Calculated properties

At the r2SCAN+rVV10 level, vacancy-compensated La-doped Pca2₁ ZrO2, La on 6.25% of cation sites and vacancies on 1.56% of O sites ((001) film at +3% biaxial strain, one quasi-random Zr30La2O63 cell, uniform polarization reversal through the tetragonal structure) (remark: not checked against measurements; the tetragonal structure is distorted; the reversed state isn't stable) shows a barrier to reach the tetragonal phase of 4.9 meV per formula unit.
According to G0W0@ωB97X-D3(BJ)//ωB97X-D3(BJ), gaseous GeEtCl2 (name: dichloro(ethyl)germanium) (remark: not checked against measurements) has a binding energy of occupied level 1 (counted from the highest, with levels of like energy grouped) of 8.9 eV, a binding energy of occupied level 2 (counted from the highest, with levels of like energy grouped) of 11.1 eV, a binding energy of occupied level 3 (counted from the highest, with levels of like energy grouped) of 11.5 eV, a binding energy of occupied level 4 (counted from the highest, with levels of like energy grouped) of 11.8 eV, a binding energy of occupied level 5 (counted from the highest, with levels of like energy grouped) of 12.1 eV and a binding energy of occupied level 6 (counted from the highest, with levels of like energy grouped) of 12.5 eV.
At the HSE06-D3(BJ)//r2SCAN+rVV10 level, the reaction O-InEt2* + NH3 → O-InEt(NH2)* + C2H6 (co-reactant's ligand exchange; following O-H* + InEt3 → O-InEt2* + C2H6; the grafted In is bonded to one O and one OH of the surface) on α-cristobalite SiO2(101) slab with 4.9 single Si–OH groups per square nanometer of surface (1.63 nm² cell) (remark: not checked against measurements; includes a rearrangement of the surface) shows an adsorption energy before reaction (negative if bound) of -0.83 eV.
According to LAK on r2SCAN geometries, an O atom (bonded to 2 Ga and 1 Zn at 1.84 to 1.97 Å) (the lower in coupling of 2 such) in amorphous ternary oxide containing gallium and zinc in a mole ratio of 2 to 1 (defect-free, quenched sample 6) (remark: such values missed their lab check; a learned potential made the glass) has a quadrupole coupling C_Q of ¹⁷O of 4.79 MHz.
At the RPBE on rescaled rev-vdW-DF2 geometries level, Nb_Si in NiSi(010) (Ni/Si-terminated, site depth 5.0 Å) (axes b < a < c) (remark: the same calculation in rev-vdW-DF2 missed its lab check on pure metals) shows a substitution energy (Nb taken from solid Nb, Si returned to solid Si) of 1.85 eV.
At the r2SCAN+rVV10//rev-vdW-DF2 level, the reaction CH3CH2I* → C2H5* + I* on Ru(0001) precovered with 1.9 (Cp) per nm² (1.59 nm² cell) (remark: not checked against measurements) shows a reaction energy (each species adsorbed separately) of -1.62 eV.
According to LAK on r2SCAN geometries, an O atom (bonded to 3 Ga; 3.07 Å from the defect) at an O vacancy (charge +2; the missing O was bonded to 1 In and 2 Ga; nearest metals Ga at 2.1 Å, In at 2.1 Å, Ga at 2.6 Å, Ga at 3.0 Å and In at 3.5 Å) in In-Ga-Zn oxide (amorphous, 1:4:1 metal atomic ratio) (remark: such values missed their lab check; a learned potential made the glass) has a quadrupole coupling C_Q of ¹⁷O of 6.37 MHz.
At the r2SCAN molecular dynamics level, one impact of a neutral 25 eV Cl atom on F-Si(100)(2×1) with one Si-F bond on each dimer atom (incident along the normal, on a line that passes 1.31 Å from Si 2.5 Å below the top and 0.63 Å from Si 3.9 Å below the top, slab at 0 K) (remark: not checked against measurements; not converged with the k-mesh; one trajectory, not a mean) shows a relaxed depth of the Cl that stays (below the host's highest atom, negative above it) of 2.7 Å, a number of the slab's bonds left broken (between the atoms that remain, after relaxing) of 2 and a number of new bonds in the slab (between the atoms that remain, after relaxing) of 2.
At the r²SCAN level, an O atom (bonded to 2 Ga and 1 Zn; 3.94 Å from the defect) at interstitial H (charge -1; as H on metal; nearest metals Ga at 1.6 Å, Zn at 1.9 Å, Ga at 3.0 Å, Ga at 3.2 Å and Ga at 3.2 Å) in amorphous ternary oxide containing gallium and zinc in a mole ratio of 5 to 1 (remark: such values missed their lab check; a learned potential made the glass; usually not the lowest form at this charge) shows a quadrupole coupling C_Q of ¹⁷O of -2.86 MHz and a field-gradient asymmetry η of 0.48.
According to harmonic transition-state theory on r2SCAN+rVV10//rev-vdW-DF2, (CH3)2NNH2(a) → CH3N(CH2)NH2(a) + H(a) on the Mo(110) surface with a preadsorbed iodine density of 5.3 atoms/nm² (1.12 nm² cell) (remark: the same calculation in rev-vdW-DF2 missed its lab check on clean surfaces' barriers; the barrier may be too high, as the path starts above the reactants' lowest state; any barrier to entering the layer is left out; may be too fast, as any rise to the separated fragments isn't counted) has a log10 of the reaction probability per collision from the gas (300 °C, if the layer doesn't block it) of -3.5.
At the rev-vdW-DF2//r2SCAN+rVV10 level, the reaction O-SnCl3* + H2O → O-SnCl2(OH)* + HCl (co-reactant's ligand exchange; following O-H* + SnCl4 → O-SnCl3* + HCl; the grafted Sn is bonded to one O and one OH of the surface) on hydroxylated wurtzite ZnO(0001), with 5.6 bridging OH per nm² (1.08 nm² cell) (remark: not checked against measurements; the polar slab has an unscreened field) shows an adsorption energy before reaction (negative if bound) of -1.30 eV, a reaction energy (from the separated reactants to the separated products) of 0.59 eV, a reaction energy (from the separated reactants to the separated products, at the best site found) of 0.14 eV, a reaction energy (from the separated reactants to the adsorbed products, before desorption) of 0.11 eV and a desorption energy of the gaseous product of 0.47 eV.
According to r²SCAN, Ti segregated at the Σ9 (114)[1-10] symmetric tilt grain boundary in fcc Ir (one solute atom per 1.25 nm²) (remark: not checked against measurements; the parted cell's thin grains changed as it relaxed) has a free-surface segregation energy from a substitutional site in bulk Ir (negative if bound) (solute left where the cleavage finds it) of 0.08 eV.
According to DD-r2SCAN, Ir on Ge's site in diamond-cubic Ge (space group Fd-3m) (in its lowest form at each charge) (remark: the spin is unsure) has a lowest principal value of the elastic dipole (positive if it expands the crystal) (charge -1, Fermi level at the valence band top) of -6.8 eV, a middle principal value of the elastic dipole (positive if it expands the crystal) (charge -1, Fermi level at the valence band top) of -5.4 eV and a highest principal value of the elastic dipole (positive if it expands the crystal) (charge -1, Fermi level at the valence band top) of 8.4 eV.
According to HSE06 on r2SCAN geometries, an In atom (neighbours O at 2.11, 2.11, 2.13, 2.17, 2.27 and 2.37 Å; nearest metal In at 3.16 Å; 4.71 Å from the defect) at an O vacancy holding one H (charge 0; as H on metal; the missing O was bonded to 2 In and 1 Ga; nearest metals Ga at 2.0 Å, In at 2.0 Å, In at 2.1 Å, In at 3.7 Å and Ga at 3.7 Å) in amorphous In-Ga oxide (In:Ga = 1:1) (remark: not checked against measurements; a learned potential made the glass; it may ionize in a larger cell; this method's Ga and In couplings were 30 to 70% too small in two measured radicals; the isotropic part lacks core polarization; this form is never the stable one in HSE06) has an isotropic ¹¹⁵In hyperfine coupling of 148 MHz, a principal ¹¹⁵In hyperfine value (smallest in size) of 145 MHz, a principal ¹¹⁵In hyperfine value (middle in size) of 146 MHz and a principal ¹¹⁵In hyperfine value (largest in size) of 152 MHz.
At the detailed balance with unit sticking on rev-vdW-DF2 level, the CH3–MoSi2(110) adsorption system (tetragonal substrate, molybdenum/silicon surface termination) (remark: this method missed its lab check on binding energies) shows a log10 of the desorption rate constant in s⁻¹ (200 °C) of -4.0, a log10 of the desorption rate constant in s⁻¹ (300 °C) of -0.4 and a log10 of the desorption rate constant in s⁻¹ (400 °C) of 2.1.
At the r²SCAN level, a Ga atom (bonded to 4 O; 3.42 Å from the defect) at an O vacancy holding one H (charge -1; as H on metal; the missing O was bonded to 2 Ga and 2 Zn; nearest metals Zn at 1.8 Å, Zn at 2.2 Å, Ga at 2.7 Å, Ga at 3.1 Å and Ga at 3.4 Å) in In-Ga-Zn oxide (amorphous, 1:3:6 metal atomic ratio) (remark: such values missed their lab check; a learned potential made the glass; it may ionize in a larger cell; metals trap two of the electrons, and in HSE06 such forms are almost never as stable as charge +1) shows a quadrupole coupling C_Q of ⁷¹Ga of -14.0 MHz and a field-gradient asymmetry η of 0.55.
According to r2SCAN+rVV10, the reaction O-H* + InMe2(dmp) → O-InMe(dmp)* + CH4 (first ligand exchange; dmp = 3-dimethylaminopropyl) on bixbyite In2O3(111) with a bridging hydroxyl coverage of 3.4 OH/nm² (1.78 nm² cell) has a Bader charge of the reacting H atom at the transition state of 0.44 e, a Bader charge of the reacting In atom at the transition state of 1.38 e and a Bader charge of the reacting C atom at the transition state of -0.42 e.
At the LDA on PBEsol geometries level, randomly distributed Sb_Rh substitutional defects in Rh (rhodium) (space group Fm-3m) (2.9 per 100 lattice sites) shows a density of states at the Fermi level of 1.2 states/(eV atom).
At the LDA level, an α-In2Se3-type monolayer of AlInS2Se (S-Al-Se-In-S from the bottom) (the polar form is the one with its fourfold metal below, uniform polarization reversal at fixed lattice) (remark: not checked against measurements) shows a switching barrier (from the polar form) of 20.99 meV per 5-atom cell and a switching barrier (back from the reversed form) of 46.47 meV per 5-atom cell.
According to r2SCAN+rVV10, aniline adsorbed on GaN(10-10), with one F on each top Ga and one H on each top N (coverage 1.01 per nm², intact) has a deformation energy of the surface of 0.15 eV, a deformation energy of the adsorbate of 0.02 eV, an interaction energy of the deformed adsorbate and surface of -1.13 eV and a nonlocal dispersion term of the adsorption energy of -0.39 eV.
At the r2SCAN+rVV10//rev-vdW-DF2 level, SiH4 on Si-terminated NiSi2(111) with 15.6 Ni atoms per nm² preadsorbed (1.15 nm² cell) (remark: the same calculation in rev-vdW-DF2 missed its lab check on clean surfaces; it binds differently on the clean surface) shows a change in adsorption energy from the clean surface (positive if weaker) of -1.81 eV.
At the LAK on r2SCAN geometries level, an O atom (bonded to 2 Ga and 1 Zn; 1.67 Å from the defect) at interstitial H (charge -1; as a hydroxyl; nearest metals Zn at 2.4 Å, Zn at 2.5 Å, Zn at 2.5 Å, Ga at 2.5 Å and Zn at 2.9 Å) in In-Ga-Zn oxide (amorphous, 1:1:2 metal atomic ratio) (remark: such values missed their lab check; a learned potential made the glass; it may ionize in a larger cell; metals trap two of the electrons, and in HSE06 such forms are almost never as stable as charge +1) shows a quadrupole coupling C_Q of ¹⁷O of 4.20 MHz.
At the PBEsol on r2SCAN+rVV10 geometries level, a shorted MIM capacitor with a monoclinic (P21/c) HfO2(001) dielectric and Ir(110) electrodes (8 cation planes thick, clamped to the polar phase's lattice, twofold axis a along the polar phase's long axis, fcc Ir strained to fit the film, abrupt single-domain model) (remark: the same calculation in HSE06 missed its lab check) shows an electron barrier (mean of both interfaces) of 1.80 eV and a hole barrier (mean of both interfaces) of 2.26 eV.
At the HSE06 level, substitutional scandium on the silicon site in sinoite (disilicon dinitride oxide) (charge +1, spin 1, about C1 symmetry, nucleus: Sc with 1 O at 1.85 Å and 4 N at 1.97 to 2.87 Å, part of the defect, 2.17 Å from the atom with the most spin) (remark: not checked against measurements; the sign means little, as η is near 1) shows a quadrupole coupling eQVzz/h of ⁴⁵Sc of 50.3 MHz and a field-gradient asymmetry η of 0.91.
At the r2SCAN+rVV10 level, a polar tetragonal (P4mm) PbZr0.5Ti0.5O3(001) slab between the (001) faces of two short-circuited rhodium electrodes (17 cation planes thick, ending in (Zr,Ti)O2, ordered alloy, fcc Rh strained to fit the film, abrupt single-domain model, planes counted from the interface that the polarization points away from) (remark: not checked against measurements; the electrode is strained by up to 6.0%) shows a density of states at the Fermi level in cation plane 13 of 0.00016 per eV per cation, a density of states at the Fermi level in cation plane 14 of 0.00053 per eV per cation, a density of states at the Fermi level in cation plane 15 of 0.0047 per eV per cation, a density of states at the Fermi level in cation plane 16 of 0.016 per eV per cation and a density of states at the Fermi level in cation plane 17 of 0.13 per eV per cation.
At the PBEsol level, the band of the O-H stretch of weakly hydrogen-bonded OH bonded to three La (the lower in wavenumber of 2 such; one mode per cell) on hydroxylated hexagonal La2O3(0001), with 10.0 OH per nm² (1.2 nm² cell) (remark: one of several forms of this termination) shows a mean length of the stretching bonds of 0.983 Å.
According to LDA, P42/nmc tetragonal HfO2, Gd on 6.25% of cation sites, compensating O vacancies on 1.56% of O sites (clamped to the polar phase's (111) plane at 0% biaxial strain, in its own lowest orientation, one quasi-random Hf30Gd2O63 cell) (remark: the same calculation in r2SCAN+rVV10 missed its lab check; the tetragonal cell is distorted, and is tetragonal only on average) has an energy relative to the polar Pca21 film of 27.2 meV per formula unit.
According to HSE06-D3(BJ)//r2SCAN+rVV10, the etch step SF6(g) → 2 F (each on 1 In) + SF4 (near the surface, with no covalent bond to it) (SF6 breaking its S-F bond) on clean InP(110) (1.47 nm² cell) (remark: not checked against measurements; a spin crossing wasn't calculated; its electronic state is in doubt) has a reverse barrier of 1.64 eV.
According to r²SCAN, an O atom (bonded to 2 In and 2 Ga; 2.94 Å from the defect) at an O vacancy holding two H (charge 0; as two H on metals; the missing O was bonded to 1 In and 2 Ga; nearest metals Ga at 2.1 Å, In at 2.1 Å, Ga at 2.4 Å, Ga at 3.2 Å and In at 3.7 Å) in amorphous In-Ga-Zn oxide (In:Ga:Zn = 3:2:1) (remark: such values missed their lab check; a learned potential made the glass) has a quadrupole coupling C_Q of ¹⁷O of -2.62 MHz and a field-gradient asymmetry η of 0.25.
According to r²SCAN, a vacant Al site close to the coherent, pseudomorphic Al0.5Ga0.5N/GaN(0001) interface (1.6 Å into the Al0.5Ga0.5N from interface 1, the Ga face, (0001), of GaN against Al0.5Ga0.5N, at a site bonded to 4 N, Fermi level at the VBM of GaN, against fcc Al) (remark: one site in one model; the defect moves or rebonds away from this site; not checked against measurements) has a formation energy (charge +3) of 8.95 eV and a formation energy (charge +2) of 9.36 eV.
According to a collision-limit estimate on ωB97M(2)//PBE0-D3(BJ), the gas-phase reaction ZrCl(OMe)3 → ZrCl(OMe)2 + OMe (remark: not checked against measurements) has a log10 of an upper bound on the high-pressure rate constant in s⁻¹ (200 °C) of -33.0, a log10 of an upper bound on the high-pressure rate constant in s⁻¹ (300 °C) of -23.8 and a log10 of an upper bound on the high-pressure rate constant in s⁻¹ (400 °C) of -17.4.
According to r2SCAN ΔSCF on r2SCAN+rVV10 geometries, a C atom (bonded to H and 2 N; C-N 1.33 to 1.35 Å) of intact adsorbed 1,2,4-triazole on hydroxylated monoclinic ZrO2(-111), with 4.5 bridging OH per nm² (coverage 0.75 per nm²) (remark: not checked against measurements) has a core-level C 1s binding-energy shift (relative to C bonded to H and 2 N in gaseous triazole, 1.32 and 1.36 Å from its heavy neighbours) of -0.80 eV, an initial-state part of the C 1s shift (relative to C bonded to H and 2 N in gaseous triazole, 1.32 and 1.36 Å from its heavy neighbours) of 0.56 eV and a final-state (screening) part of the C 1s shift (relative to C bonded to H and 2 N in gaseous triazole, 1.32 and 1.36 Å from its heavy neighbours) of -1.36 eV.